DFT results

Sn3GaPt2Sr2 in Cm, no. 8 by r2SCAN => worst-axis resistivity scaling figure of merit ρ0 × λ 24.0 ×10⁻¹⁶ Ω m²
Al7Pd in Cmcm, no. 63 by r2SCAN => worst-axis resistivity scaling figure of merit ρ0 × λ 10.7 ×10⁻¹⁶ Ω m²